Calculated properties

AgAuCo2Cu2Sn2 (space group Pmmm, #47), 1:1 superlattice
functional: r2SCAN
DOS within ~0.4 eV of EF: 0.621 states/eV per atom

NiSiV (space group P63/mmc, #194)
functional: r2SCAN
DOS within ~0.4 eV of EF: 0.897 states/eV per atom

AlAu2Sc4Zn (space group R-3m, #166)
functional: HISS
DOS within ~0.4 eV of EF: 0.430 states/eV per atom

AgGaPd2 (space group P4/mmm, #123)
functional: HSE06
DOS within ~0.4 eV of EF: 0.243 states/eV per atom